Calculations on the dissociation of cyclo[CH2CH2CH2CHCHCH]* into chd* and H* on the Rh(100) surface (chd: 1,3-cyclohexadiene) with harmonic transition-state theory on RPBE//rev-vdW-DF2 yield a log10 of the forward rate constant in s⁻¹ at 200 °C of 9.0, a log10 of the forward rate constant in s⁻¹ at 300 °C of 9.7, a log10 of the forward rate constant in s⁻¹ at 400 °C of 10.2 and a log10 kb (s⁻¹ per site, unit coverages) at 300 °C of 7.4.
With harmonic transition-state theory on rev-vdW-DF2, we obtain for the reaction SiH3CH3* → CH3* + SiH3* on Si-terminated tetragonal WSi2(112) precovered with 6.4 Br per nm² (1.24 nm² cell) (remark: this method missed its lab check on clean surfaces' barriers; the surface itself rearranges; the layer has a lower arrangement that the search missed; the layer rearranges into a higher form than its reference, and a lower one may exist; only an estimate, as no saddle converged) a log10 of the forward rate constant in s⁻¹ at 200 °C of -15.7, a log10 of the forward rate constant in s⁻¹ at 300 °C of -11.2 and a log10 of the forward rate constant in s⁻¹ at 400 °C of -8.1.
Calculations on the reaction HCOOH* → HCO* + OH* on Ru(0001) precovered with 2.9 PF3 per nm² (1.02 nm² cell) with harmonic transition-state theory on rev-vdW-DF2 (remark: this method missed its lab check on clean surfaces' barriers) yield a log10 of the forward rate constant in s⁻¹ at 200 °C of 8.3, a log10 of the forward rate constant in s⁻¹ at 300 °C of 8.9, a log10 of the forward rate constant in s⁻¹ at 400 °C of 9.4 and a log10 kb (s⁻¹ per site, unit coverages) at 300 °C of 5.3.
With harmonic transition-state theory on rev-vdW-DF2, we obtain for the reaction Zr(CH3O)* → Zr* + CH3O* on Si-terminated ZrSi2(021) (axes c < a < b) (remark: this method missed its lab check on barriers; a much lower path may exist) a log10 of the forward rate constant in s⁻¹ at 200 °C of -6.4, a log10 of the forward rate constant in s⁻¹ at 300 °C of -3.2, a log10 of the forward rate constant in s⁻¹ at 400 °C of -1.0 and a log10 kb (s⁻¹ per site, unit coverages) at 300 °C of 1.8.